Calculated properties

- PdRhIn2 (space group Fm-3m, No. 225): HSE06 hybrid DFT density of states within about 0.2 eV of the Fermi level 0.400 states/eV per atom, mean Fermi velocity 8.729 10⁵ m/s